First-principles data

1. orthorhombic CrNb4B6 (space group Cmmm): MS0 (remark: doubtful: it includes the strain energy of another functional's geometry) formation energy from the elements -0.6 eV per atom
2. tetragonal FeRuNaP2 (space group I-4m2): r²SCAN formation energy from the elements -0.5 eV per atom
3. orthorhombic Cu3Au4Fe (space group Pmmm): HSE (remark: doubtful: it relaxed to a cell whose proportions differ from the given one's by over 8%) formation energy from the elements -0.1 eV per atom
4. monoclinic Mg3Cd5S7Te (space group Cm): SG4 formation energy from the elements -0.8 eV per atom
5. rhombohedral ScAsO3 (space group R3m): HSE formation energy from the elements -2.5 eV per atom
6. monoclinic MnBaAs2O8 (space group C2/m): vdW-DF-cx (remark: doubtful: it includes the strain energy of another functional's geometry) formation energy from the elements -1.7 eV per atom
7. tetragonal ZrMoCN (space group P4mm): optB88-vdW formation energy from the elements -0.9 eV per atom
8. Mg5Au3 (space group Cmmm): r²SCAN formation energy from the elements -0.5 eV per atom